w-AlN, Pt<sub>Al</sub>, charge -2, spin 1/2, about C1 symmetry, nucleus: N with 3 Al at 1.80 to 1.85 Å and 1 Pt at 2.18 Å, 2.18 Å from the atom with the most spin | HSE06 | smallest-magnitude principal value of the ¹⁴N hyperfine tensor: 5.70 MHz | ¹⁴N A-tensor eigenvalue of intermediate magnitude: 5.92 MHz | ¹⁴N hyperfine A-tensor eigenvalue with the largest absolute value: 20.5 MHz | core-polarization contribution to the ¹⁴N isotropic hyperfine coupling constant: -4.52 MHz